DFT results

[SevenNet-0 (machine-learned potential)] Sr2ZrSnO6 in P4/mbm, No. 127: volume = 14.1 Å³ per atom
[PW91] lead(II) sulfide (PbS) in P6_3mc, No. 186, (10-10) slab, film 14.2 angstroms in thickness: ionization energy = 4.89 eV; vs lab value: PbS (Fm-3m): ionisation energy 5 eV (photoemission threshold)
[DFT (PBE)] Fe2SeTe (11-20) surface in P-6m2, No. 187, film 4.0 angstroms in thickness: density of states within about 0.2 eV of the Fermi level = 1.447 states/eV per atom, spin polarisation near the Fermi level = -26.76 %, largest spin moment on one atom = 3.050 μB
[DFT (PBEsol)] Ti3CN2 (001) surface in I4/mmm, No. 139, film 12.7 angstroms in thickness: mean distance to the nearest neighbour = 2.079 Å, distance between the film's outermost nuclei = 10.71 Å, shortest distance between two atoms = 2.008 Å
[PET-OMat-S (machine-learned potential)] TiTaGe2Si2 (110) surface in F222, No. 22, film 6.3 angstroms in thickness: surface energy = 1.60 J/m²
[DFT (PBEsol)] Li2FeCoP2 in P-4m2, No. 115, Cu on the Li site, substitution level 1/8: density of states within about 0.4 eV of the Fermi level = 0.319 states/eV per atom
[DFT (PBEsol)] orthorhombic LaScO3 in Pnma, neutral La vacancy, 40-atom cell: mean outward shift of the defect site's first shell of neighbours = 0.294 Å, largest shift of a host atom = 0.516 Å
[DFT (PBE)] PbZrSn2O8 in Cmm2, No. 35: electron effective mass = 0.26 electron masses
[PBE+D3(BJ)] Ga2TeSe in P3m1, No. 156, atomically thin sheet, 3 ML: mean distance to the nearest neighbour = 2.512 Å, height between the outermost atoms = 21.06 Å, mean spacing of the layers = 8.085 Å
[DFT (LDA)] hafnium oxysulfide (HfOS) in P2_13, No. 198, (001) slab, film 8.4 angstroms in thickness: surface energy = 1.86 J/m²
[DFT (LDA)] Pt2CdSn in P-6m2, (11-20) surface, 8.3 Å film: work function = 4.79 eV
[EAM (force field)] L10 NiCu (110) surface, film 10.6 angstroms in thickness: surface energy = 2.67 J/m²
[DFT (LDA)] MgZnSe2 in R3m, No. 160, P on the Se site (next to 3 Mg and 1 Zn), substitution level 1/14 (remark: doubtful: the moment doesn't fit the electron count, so bands are partly filled on this k-mesh): net spin moment of the cell = 0.854 μB, largest spin moment on one atom = 0.184 μB
[PBEsol+D3(BJ)] Al3As2Sb (100) surface in Imm2, No. 44, film 6.2 angstroms in thickness (remark: doubtful: it includes the strain energy of another functional's geometry): surface energy = 1.05 J/m²
[MACE-MPA-0 (machine-learned potential)] Ga4AlP4As in Cm, No. 8, neutral Ga vacancy (site 3 of 4), 30-atom simulation cell, with respect to the elemental phases: formation energy = 2.82 eV
[DFT (PBEsol)] In2AlGaS3Se in Pm, No. 6: electron effective mass = 0.37 electron masses